Compound; Space group; Functional; Calculated density [g/cc]; E_hull (compound itself excluded from the hull) [meV per atom]; Cohesion energy [eV/atom]; Total DOS at the Fermi energy [per eV per atom]
Ca5GaGe2; I4/mcm; DFT (r2SCAN); 3.07; 63; 3.24; 0.73